First-principles data

a-MgSiO₃, one N2 molecule, at one cell's bottleneck, centred 1.95 Å from the nearest atom of the undisturbed glass, closest contact N to O 2.28 Å, at the transition state; r2SCAN+rVV10 (remark: a learned potential made the glass; bonds of the glass change; a lower path may be missing); harmonic wavenumber ν̃ of the highest-frequency guest mode in a rigid glass matrix: 2450 cm-1; 2nd highest harmonic frequency of the guest (host atoms fixed): 420 cm-1; 3rd highest harmonic frequency of the guest (host atoms fixed): 330 cm-1; rigid-host harmonic frequency ω of guest mode 4 (in descending order of frequency): 230 cm-1; rigid-host harmonic frequency ω of guest mode 5 (in descending order of frequency): 220 cm-1
a-Y₂O₃, one triplet O2 molecule, at one cell's lowest site, centred 1.03 Å from the nearest atom of the undisturbed glass, closest contact O to Y 2.47 Å, at rest; r2SCAN+rVV10 (remark: a learned potential made the glass; bonds of the glass change; the search can miss sites where the gas takes an electron or reacts; the gas is partly an ion, which semilocal DFT favours; some of the gas's spin passes to the glass; another electronic state may be lower); harmonic wavenumber ν̃ of the highest-frequency guest mode in a rigid glass matrix: 1260 cm-1; 2nd highest harmonic frequency of the guest (host atoms fixed): 310 cm-1; 3rd highest harmonic frequency of the guest (host atoms fixed): 270 cm-1; rigid-host harmonic frequency ω of guest mode 4 (in descending order of frequency): 180 cm-1; rigid-host harmonic frequency ω of guest mode 5 (in descending order of frequency): 140 cm-1; rigid-host harmonic frequency ω of guest mode 6 (in descending order of frequency): 100 cm-1
amorphous GeSe2, one HCl molecule, at one cell's lowest site, centred 1.82 Å from the nearest atom of the undisturbed glass, closest contact H to Se 2.30 Å, at rest; r2SCAN+rVV10 (remark: a learned potential made the glass; counted from a lower form of the glass); harmonic wavenumber ν̃ of the highest-frequency guest mode in a rigid glass matrix: 2390 cm-1; 2nd highest harmonic frequency of the guest (host atoms fixed): 480 cm-1; 3rd highest harmonic frequency of the guest (host atoms fixed): 460 cm-1; rigid-host harmonic frequency ω of guest mode 4 (in descending order of frequency): 110 cm-1; rigid-host harmonic frequency ω of guest mode 5 (in descending order of frequency): 60 cm-1; rigid-host harmonic frequency ω of guest mode 6 (in descending order of frequency): 40 cm-1
amorphous Na2Si2O5, one triplet O2 molecule, at one cell's lowest site, centred 2.37 Å from the nearest atom of the undisturbed glass, closest contact O to Na 2.58 Å, at rest; r2SCAN+rVV10 (remark: a learned potential made the glass; bonds of the glass change; the search can miss sites where the gas takes an electron or reacts); harmonic wavenumber ν̃ of the highest-frequency guest mode in a rigid glass matrix: 1590 cm-1; 2nd highest harmonic frequency of the guest (host atoms fixed): 160 cm-1; 3rd highest harmonic frequency of the guest (host atoms fixed): 150 cm-1; rigid-host harmonic frequency ω of guest mode 4 (in descending order of frequency): 100 cm-1; rigid-host harmonic frequency ω of guest mode 5 (in descending order of frequency): 90 cm-1; rigid-host harmonic frequency ω of guest mode 6 (in descending order of frequency): 50 cm-1
a-TiSi₂O₆, one triplet O2 molecule, at one cell's lowest site, centred 3.2 Å from the nearest atom of the undisturbed glass, closest contact O to Ti 2.95 Å, at rest; r2SCAN+rVV10 (remark: a learned potential made the glass; bonds of the glass change; the search can miss sites where the gas takes an electron or reacts); harmonic wavenumber ν̃ of the highest-frequency guest mode in a rigid glass matrix: 1630 cm-1; 2nd highest harmonic frequency of the guest (host atoms fixed): 110 cm-1; 3rd highest harmonic frequency of the guest (host atoms fixed): 80 cm-1; rigid-host harmonic frequency ω of guest mode 4 (in descending order of frequency): 60 cm-1; rigid-host harmonic frequency ω of guest mode 5 (in descending order of frequency): 40 cm-1; rigid-host harmonic frequency ω of guest mode 6 (in descending order of frequency): 30 cm-1
a-GeO₂, one HF molecule, at one cell's bottleneck, in a ring of 11 Ge and 11 O atoms, centred 2.02 Å from the nearest atom of the undisturbed glass, closest contact H to O 1.41 Å, at the transition state; r2SCAN+rVV10 (remark: a learned potential made the glass); harmonic wavenumber ν̃ of the highest-frequency guest mode in a rigid glass matrix: 2420 cm-1; 2nd highest harmonic frequency of the guest (host atoms fixed): 1180 cm-1; 3rd highest harmonic frequency of the guest (host atoms fixed): 860 cm-1; rigid-host harmonic frequency ω of guest mode 4 (in descending order of frequency): 420 cm-1; rigid-host harmonic frequency ω of guest mode 5 (in descending order of frequency): 330 cm-1
a-HfAl₂O₅, one Kr atom, at one cell's bottleneck, in a ring of 1 Al, 4 Hf and 5 O atoms, centred 1.61 Å from the nearest atom of the undisturbed glass, closest contact Kr to Al 2.43 Å, at the transition state; r2SCAN+rVV10 (remark: a learned potential made the glass; bonds of the glass change; a lower path may be missing); harmonic wavenumber ν̃ of the highest-frequency guest mode in a rigid glass matrix: 260 cm-1; 2nd highest harmonic frequency of the guest (host atoms fixed): 190 cm-1
amorphous Si₄₄O₆₆ (SiOₓ, x = 1.5), one HF molecule, at one cell's bottleneck, in a ring of 7 Si and 5 O atoms, centred 2.16 Å from the nearest atom of the undisturbed glass, closest contact H to O 1.61 Å, at the transition state; r2SCAN+rVV10 (remark: the glass is a bond-switching model); harmonic wavenumber ν̃ of the highest-frequency guest mode in a rigid glass matrix: 3380 cm-1; 2nd highest harmonic frequency of the guest (host atoms fixed): 820 cm-1; 3rd highest harmonic frequency of the guest (host atoms fixed): 730 cm-1; rigid-host harmonic frequency ω of guest mode 4 (in descending order of frequency): 280 cm-1; rigid-host harmonic frequency ω of guest mode 5 (in descending order of frequency): 180 cm-1
a-Nb₂O₅, one H2O molecule, at one cell's lowest site, centred 1.66 Å from the nearest atom of the undisturbed glass, closest contact H to O 1.54 Å, at rest; r2SCAN+rVV10 (remark: a learned potential made the glass; bonds of the glass change; for the intact gas, which may also react with the glass; counted from a lower form of the glass); rigid-host harmonic frequency ω of guest mode 7 (in descending order of frequency): 490 cm-1; rigid-host harmonic frequency ω of guest mode 8 (in descending order of frequency): 290 cm-1; rigid-host harmonic frequency ω of guest mode 9 (in descending order of frequency): 150 cm-1
a-SiN:H with 20 at.% H (Si₄₄N₆₂H₂₆ model), one N2 molecule, at one cell's bottleneck, in a ring of 10 Si and 10 N atoms, centred 1.68 Å from the nearest atom of the undisturbed glass, closest contact N to H 2.06 Å, at the transition state; r2SCAN+rVV10 (remark: the glass is a bond-switching model; for the intact gas, which may also react with the glass); harmonic wavenumber ν̃ of the highest-frequency guest mode in a rigid glass matrix: 2440 cm-1; 2nd highest harmonic frequency of the guest (host atoms fixed): 310 cm-1; 3rd highest harmonic frequency of the guest (host atoms fixed): 250 cm-1; rigid-host harmonic frequency ω of guest mode 4 (in descending order of frequency): 220 cm-1; rigid-host harmonic frequency ω of guest mode 5 (in descending order of frequency): 170 cm-1
amorphous LaAlO3, one H2 molecule, at one cell's bottleneck, centred 1.73 Å from the nearest atom of the undisturbed glass, closest contact H to O 1.53 Å, at the transition state; r2SCAN+rVV10 (remark: a learned potential made the glass; bonds of the glass change; for the intact gas, which may also react with the glass; the gas reacts beyond the saddle); harmonic wavenumber ν̃ of the highest-frequency guest mode in a rigid glass matrix: 3350 cm-1; 2nd highest harmonic frequency of the guest (host atoms fixed): 1480 cm-1; 3rd highest harmonic frequency of the guest (host atoms fixed): 990 cm-1; rigid-host harmonic frequency ω of guest mode 4 (in descending order of frequency): 840 cm-1; rigid-host harmonic frequency ω of guest mode 5 (in descending order of frequency): 650 cm-1
amorphous Y2Si2O7, one He atom, at one cell's bottleneck, in a ring of 3 Y, 1 Si and 4 O atoms, centred 1.77 Å from the nearest atom of the undisturbed glass, closest contact He to O 2.12 Å, at the transition state; r2SCAN+rVV10 (remark: a learned potential made the glass; bonds of the glass change); harmonic wavenumber ν̃ of the highest-frequency guest mode in a rigid glass matrix: 700 cm-1; 2nd highest harmonic frequency of the guest (host atoms fixed): 370 cm-1
BSG oxide with a 4:15 B-to-Si atomic ratio (simulation cell Si₃₀B₈O₇₂), one He atom, at one cell's lowest site, centred 3.21 Å from the nearest atom of the undisturbed glass, closest contact He to O 3.21 Å, at rest; r2SCAN+rVV10 (remark: the glass is a bond-switching model); harmonic wavenumber ν̃ of the highest-frequency guest mode in a rigid glass matrix: 70 cm-1
amorphous Si₄₀O₇₀ (SiOₓ, x = 1.75), one He atom, at one cell's bottleneck, in a ring of 10 Si and 9 O atoms, centred 2.19 Å from the nearest atom of the undisturbed glass, closest contact He to O 2.36 Å, at the transition state; r2SCAN+rVV10 (remark: the glass is a bond-switching model); harmonic wavenumber ν̃ of the highest-frequency guest mode in a rigid glass matrix: 460 cm-1; 2nd highest harmonic frequency of the guest (host atoms fixed): 240 cm-1
amorphous As2Se3, one CO2 molecule, at one cell's lowest site, centred 2.37 Å from the nearest atom of the undisturbed glass, closest contact O to As 2.97 Å, at rest; r2SCAN+rVV10 (remark: a learned potential made the glass); harmonic wavenumber ν̃ of the highest-frequency guest mode in a rigid glass matrix: 2380 cm-1; 2nd highest harmonic frequency of the guest (host atoms fixed): 1340 cm-1; 3rd highest harmonic frequency of the guest (host atoms fixed): 580 cm-1; rigid-host harmonic frequency ω of guest mode 4 (in descending order of frequency): 570 cm-1; rigid-host harmonic frequency ω of guest mode 5 (in descending order of frequency): 170 cm-1; rigid-host harmonic frequency ω of guest mode 6 (in descending order of frequency): 130 cm-1
a-Zr₂Al₂O₇, one Kr atom, at one cell's bottleneck, in a ring of 2 Al, 3 Zr and 5 O atoms, centred 1.44 Å from the nearest atom of the undisturbed glass, closest contact Kr to O 2.47 Å, at the transition state; r2SCAN+rVV10 (remark: a learned potential made the glass; bonds of the glass change; a lower path may be missing); harmonic wavenumber ν̃ of the highest-frequency guest mode in a rigid glass matrix: 260 cm-1; 2nd highest harmonic frequency of the guest (host atoms fixed): 190 cm-1
a-Al₃O₃N, one Kr atom, at one cell's bottleneck, centred 2 Å from the nearest atom of the undisturbed glass, closest contact Kr to Al 2.44 Å, at the transition state; r2SCAN+rVV10 (remark: a learned potential made the glass; bonds of the glass change; what the saddle joins is unconfirmed; the top is approximate, as no saddle converged); harmonic wavenumber ν̃ of the highest-frequency guest mode in a rigid glass matrix: 240 cm-1; 2nd highest harmonic frequency of the guest (host atoms fixed): 180 cm-1
organosilicate glass (SiCOH) with one methyl group to each Si (modelled as Si22C22O33H66), one NO molecule, at one cell's bottleneck, centred 2.22 Å from the nearest atom of the undisturbed glass, closest contact O to H 2.39 Å, at the transition state; r2SCAN+rVV10 (remark: the glass is a bond-switching model; the search can miss sites where the gas takes an electron or reacts; the gas only turns or shifts at the saddle; the barrier is only a lower bound for its path; a lower path may be missing); harmonic wavenumber ν̃ of the highest-frequency guest mode in a rigid glass matrix: 1970 cm-1; 2nd highest harmonic frequency of the guest (host atoms fixed): 190 cm-1; 3rd highest harmonic frequency of the guest (host atoms fixed): 130 cm-1; rigid-host harmonic frequency ω of guest mode 4 (in descending order of frequency): 110 cm-1; rigid-host harmonic frequency ω of guest mode 5 (in descending order of frequency): 90 cm-1
amorphous La2Si2O7, one triplet O2 molecule, at one cell's lowest site, centred 1.63 Å from the nearest atom of the undisturbed glass, closest contact O to O 2.64 Å, at rest; r2SCAN+rVV10 (remark: a learned potential made the glass; bonds of the glass change; the search can miss sites where the gas takes an electron or reacts); harmonic wavenumber ν̃ of the highest-frequency guest mode in a rigid glass matrix: 1510 cm-1; 2nd highest harmonic frequency of the guest (host atoms fixed): 190 cm-1; 3rd highest harmonic frequency of the guest (host atoms fixed): 180 cm-1; rigid-host harmonic frequency ω of guest mode 4 (in descending order of frequency): 150 cm-1; rigid-host harmonic frequency ω of guest mode 5 (in descending order of frequency): 100 cm-1; rigid-host harmonic frequency ω of guest mode 6 (in descending order of frequency): 90 cm-1
normal-density amorphous SiO₂ generated by bond switching, one Xe atom, at one cell's lowest site, centred 2.8 Å from the nearest atom of the undisturbed glass, closest contact Xe to O 3.04 Å, at rest; r2SCAN+rVV10 (remark: the glass is a bond-switching model); harmonic wavenumber ν̃ of the highest-frequency guest mode in a rigid glass matrix: 100 cm-1; 2nd highest harmonic frequency of the guest (host atoms fixed): 50 cm-1; 3rd highest harmonic frequency of the guest (host atoms fixed): 40 cm-1
a-MgAl₂O₄, one H2 molecule, at one cell's bottleneck, in a ring of 4 Al and 4 O atoms, centred 1.66 Å from the nearest atom of the undisturbed glass, closest contact H to O 1.93 Å, at the transition state; r2SCAN+rVV10 (remark: a learned potential made the glass; bonds of the glass change; a lower path may be missing); harmonic wavenumber ν̃ of the highest-frequency guest mode in a rigid glass matrix: 4360 cm-1; 2nd highest harmonic frequency of the guest (host atoms fixed): 1210 cm-1; 3rd highest harmonic frequency of the guest (host atoms fixed): 1180 cm-1; rigid-host harmonic frequency ω of guest mode 4 (in descending order of frequency): 1030 cm-1; rigid-host harmonic frequency ω of guest mode 5 (in descending order of frequency): 580 cm-1
silicon-rich amorphous SiN:H containing 13 at.% hydrogen (modeled as Si₅₂N₅₆H₁₆), one He atom, at one cell's bottleneck, in a ring of 5 Si and 5 N atoms, centred 1.08 Å from the nearest atom of the undisturbed glass, closest contact He to H 1.72 Å, at the transition state; r2SCAN+rVV10 (remark: the glass is a bond-switching model); harmonic wavenumber ν̃ of the highest-frequency guest mode in a rigid glass matrix: 780 cm-1; 2nd highest harmonic frequency of the guest (host atoms fixed): 510 cm-1
a-CaMgSi₂O₆, one N2 molecule, at one cell's lowest site, centred 2.09 Å from the nearest atom of the undisturbed glass, closest contact N to O 2.60 Å, at rest; r2SCAN+rVV10 (remark: a learned potential made the glass; bonds of the glass change); harmonic wavenumber ν̃ of the highest-frequency guest mode in a rigid glass matrix: 2460 cm-1; 2nd highest harmonic frequency of the guest (host atoms fixed): 260 cm-1; 3rd highest harmonic frequency of the guest (host atoms fixed): 240 cm-1; rigid-host harmonic frequency ω of guest mode 4 (in descending order of frequency): 200 cm-1; rigid-host harmonic frequency ω of guest mode 5 (in descending order of frequency): 140 cm-1; rigid-host harmonic frequency ω of guest mode 6 (in descending order of frequency): 90 cm-1
amorphous GeSe, one He atom, at one cell's lowest site, centred 3.37 Å from the nearest atom of the undisturbed glass, closest contact He to Se 3.42 Å, at rest; r2SCAN+rVV10 (remark: a learned potential made the glass); harmonic wavenumber ν̃ of the highest-frequency guest mode in a rigid glass matrix: 130 cm-1; 2nd highest harmonic frequency of the guest (host atoms fixed): 70 cm-1